formula & space group & case & functional & remark & result \\
\hline
Pd5AgP & P4/mmm & r2SCAN structure & r2SCAN + Boltzmann transport with a constant mean free path & not checked against measurements & transverse orbital magnetoresistance Δρ/ρ (averaged over three axes, with field times mean free path at 100 T nm) 1.4 %; transverse orbital magnetoresistance Δρ/ρ (averaged over three axes, with field times mean free path at 1000 T nm) 54 %; longitudinal orbital magnetoresistance Δρ/ρ (averaged over three axes, with field times mean free path at 100 T nm) 0.37 %; longitudinal orbital magnetoresistance Δρ/ρ (averaged over three axes, with field times mean free path at 1000 T nm) 8.4 % \\
hydroxylated α-Al2O3(0001), with 15.3 bridging OH per nm² & - & surface O atom (bonded to H and 2 Al, and to Al of the adsorbate; 0.1 Å above the adsorbate-free surface's top heavy atom; one of 2 alike) beside the adsorbed product of the step O-H* + AlCl3 → O-AlCl2* + HCl, coverage 0.73 per nm² & r2SCAN+rVV10 & the product may have lower forms & bond length O-H 0.97 Å; shortest bond length O-Al 1.88 Å; longest bond length O-Al 2.19 Å; bond length O-Al (to the adsorbate) 1.92 Å \\
monoclinic HfO2 & - & Ru_i, charge +2, spin 1, about Ci symmetry, nucleus: Hf with 7 O at 2.05 to 2.24 Å and 1 Ru at 2.56 Å, 2.56 Å from the atom with the most spin, mean of 2 alike & DD-PBE0 on HSE06 geometries & hardly checked against measurements for such a metal; the ground state is unsure; the isotropic part lacks core polarization & isotropic ¹⁷⁷Hf hyperfine coupling a -2.95 MHz; axial ¹⁷⁷Hf hyperfine coupling b (A∥ = a + 2b) 0.22 MHz \\
CH3CCH2_ads → CH3CCH_ads + H_ads on silicon-terminated TiSi2(111) with the C54 structure & - & - & r2SCAN+rVV10//rev-vdW-DF2 & the same calculation in rev-vdW-DF2 missed its lab check & activation barrier from the adsorbed reactant 0.69 eV \\
a-In–Ga–Zn–O with cation ratio In:Ga:Zn = 4:1:1 & - & O atom (bonded to 2 Ga and 1 Zn; 2.64 Å from the defect) at an O vacancy holding one H (charge +1; as H on metal; the missing O was bonded to 2 In and 2 Ga; nearest metals Ga at 1.8 Å, Ga at 2.0 Å, In at 2.3 Å, In at 2.4 Å and Ga at 3.4 Å) & r²SCAN & such values missed their lab check; a learned potential made the glass & quadrupole coupling C_Q of ¹⁷O 4.03 MHz; field-gradient asymmetry η 0.67 \\
ABC-type thermal ALD of Ir on Ir(111) (A = IrCl(CO)3, B = HI, C = H2) & - & doses: 10 Pa for 2 s then 100 Pa for 10 s then 100 Pa for 10 s, with 5 s purges & a mean-field microkinetic model on optB88-vdW//rev-vdW-DF2 (worse than guessing on published processes) & this model missed its lab check; the model has no sink for the precursor's carbon, so any that stays limits growth; unlimited, CVD-like growth from an endless supply of gas & net Ir growth per cycle (300 °C) 41 atoms/nm²; net Ir growth per cycle (400 °C) 2000 atoms/nm² \\
Pt(MeCp)Me3 adsorbed on Ru(0001), with a quarter layer of O in hcp hollows (2×2) & - & coverage 0.99 per nm², intact & r2SCAN+rVV10 & partly dissociated, with a bond stretched by over 18% & shortest bond from adsorbate C to surface Ru 2.21 Å; shortest bond from adsorbate Pt to surface O 2.27 Å; shortest bond from adsorbate H to surface Ru 1.91 Å; largest change in Pt-C bond length on adsorption 1.461 Å; largest change in C-C bond length on adsorption 0.060 Å; largest change in C-H bond length on adsorption 0.047 Å \\
Ba-alloyed SrTiO3 perovskite with 4 Ba on the Sr sublattice per 8 formula units & - & one quasi-random cell, (001) film at -3% biaxial strain, space group P42mc, pseudocubic axes a ≤ b, single domain at 0 K and fixed strain & r2SCAN+rVV10 with PBEsol's Born charges and ε∞ & this method missed its lab check; for one orientation of the dopants; the cell is polar, so this may be a frozen ferroelectric's response; omits the quantum motion that keeps real SrTiO3 non-polar & permittivity between fields of ±1 MV/cm (normal to the film) 22.5; polarization induced by 1 MV/cm (normal to the film, in the stiffer sense) 1.86 μC/cm²; energy density stored at 1 MV/cm (normal to the film, in the stiffer sense) 0.93 J/cm³ \\
decomposition of surface-bound CF3C(O)CC(O)CF(O)O to surface-bound CF3C(O)CC(O)CFO and oxygen adatom on Cu(111) & - & - & rev-vdW-DF2 & this method missed its lab check & activation barrier from the adsorbed reactant 0.35 eV \\
a 6-atom Al cluster on TiN(111), with a full layer of O in the places of the next N & - & lowest flat-lying form & r2SCAN+rVV10 & an idealized termination; the flat form isn't level & shortest Al-Al distance within the cluster 2.46 Å; shortest distance to a surface O atom 1.82 Å; net Hirshfeld spin moment on the cluster 0.0 μB; adhesion energy against the free cluster frozen in this shape (positive if bound) 12.05 eV \\
dried amorphous SiO2, with strained, exposed Si and 1.4 free OH per nm² & - & reaction MoO2Cl2 → MoO2Cl2* (in which the surface's O-Si bond parts) at a full inhibitor layer of butanethiol (bound by BuSH → C4H9S* + H*; 0.7 per nm²), 1.45 nm² cell & r2SCAN+rVV10 & an unconfirmed saddle; one patch of a glass that a learned potential made; the slab has a lower form & Bader charge of the reacting Si atom at the transition state 3.34 e; Bader charge of the reacting Mo atom at the transition state 2.53 e \\
CH3CHCHC adsorbed on Al/Ni-terminated NiAl(110) & - & - & rev-vdW-DF2 & this method missed its lab check & formation energy (against CH4(g) and H2(g)) 4.32 eV \\
GaN & - & Cr_Ga, charge +1, spin 1, about C3v symmetry, nucleus: Ga with 4 N at 1.94 to 1.96 Å, 6.07 Å from the atom with the most spin, mean of 6 alike & HSE & - & quadrupole coupling eQVzz/h of ⁶⁹Ga 4.47 MHz; field-gradient asymmetry η 0.07; net spin on the atom (in its Voronoi cell) 0.000 electrons \\
the reaction SiCl2* → SiCl* + Cl* on Si-terminated tetragonal MoSi2(112) & - & - & RPBE//rev-vdW-DF2 & not checked against measurements; the surface itself rearranges & reaction energy (each species adsorbed separately) -0.37 eV \\
m-ZrO2(-111) hydroxylated with 4.5 bridging OH nm⁻² & - & reaction [C4H10O3P]H* + Hf(NMe2)4 → [C4H10O3P]Hf(NMe2)3* + HNMe2 (Hf(NMe2)4 = tetrakis(dimethylamido)hafnium) at a full inhibitor layer of butylphosphonic acid (bound by BuPO3H2 + OH* → PC4H10O3* + H2O; 4.5 per nm²), 1.33 nm² cell & optB88-vdW//r2SCAN+rVV10 & not checked against measurements; a product has no bond to the surface, and might desorb; other bonds change too; the reference layer relaxed to a lower form & reaction energy (from the separated reactants to the adsorbed products) -1.89 eV \\
polar o-Hf0.5Zr0.5O2 with 18.8% of the cations replaced by Tm and 4.69% of the O sites left vacant as compensation & - & stress-free, one quasi-random Hf13Zr13Tm6O61 cell & r2SCAN+rVV10 & the polar phase is strongly distorted & mean Born effective charge of Tm 3.90 e; mean Born effective charge of Hf 5.13 e; mean Born effective charge of Zr 5.23 e; mean Born effective charge of O -2.59 e \\